First-principles data

DFT-r2SCAN predicts that Pr5Ge3C (No. 193) has a Drude plasma frequency of 1.57 eV, an rms band velocity at the Fermi level of 1.55 ×10⁵ m/s, a figure of merit ρ0λ of 34.9 ×10⁻¹⁶ Ω m², an ωp,min of 0.96 eV, a highest plasma frequency ωp in any direction of 2.35 eV and a best-axis ρλ of 15.9 ×10⁻¹⁶ Ω m².
r2SCAN+rVV10 gives C5H9NO2 (P212121) a Bader volume averaged over C sites of 7.3 Å3, a Bader volume averaged over H sites of 5.3 Å3, a Bader volume averaged over O sites of 17.4 Å3 and a Bader volume averaged over N sites of 10.6 Å3.
DFT-r2SCAN predicts that RuGaAcO6 (No. 163) has an O quadrupolar coupling magnitude of 4.06 MHz and a position of the highest-frequency peak in the oxygen NQR spectrum of 1.20 MHz.
DFT-r2SCAN predicts that Ni12CrV3 (No. 123) has a formation energy per atom of -0.1 eV atom⁻¹.
DFT-r2SCAN predicts that Mg3Au2In3 (P-62m) has an energy width ΔE of the hyperbolic window of 0.00 eV and an average interband ε₂ between 800 and 2500 nm of 66.
DFT-r2SCAN predicts that ordered Cu2Te2.5Se0.5 (No. 59) has an average net Bader charge per Cu atom of 0.30 e, an average net Bader charge per Te atom of -0.12 e and an average net Bader charge per Se atom of -0.59 e.
r2SCAN+rVV10 shifted to the HSE06 gap gives Sc2S2ICl (Pmm2) a calculated energy difference ΔE (absorption onset minus band gap) of 0.21 eV, a direct-transition absorption onset at α = 10 × 10⁴ cm⁻¹ of 3.30 eV, an optical absorption coefficient for vertical transitions at a wavelength of 589 nm of 0.00 per μm and an ideal PCE at 0.5 μm absorber thickness (direct transitions only) of 7.3 %.
r2SCAN+rVV10 gives Cs3YSb2Te6 (C2/m) a Te 5s orbital occupancy per atom of 1.8, a mean energy of the filled tellurium 5s states measured from the valence band edge of -10.32 eV, a Te 5p orbital occupancy per atom of 4.7 and a mean energy of the filled tellurium 5p states measured from the valence band edge of -1.68 eV.